PET-OMat-S+D3(BJ) (machine-learned potential) gives a sheet of 3R-ZrCl2 [R3m] (3 layers) a cleavage energy of 0.3 J/m2.

rev-vdW-DF2 gives a two-dimensional crystal of Ge1 S1 Sb2 Te3 [R3m, rhombohedral] (1-layer slab) a cleavage energy of 0.5 J/m2.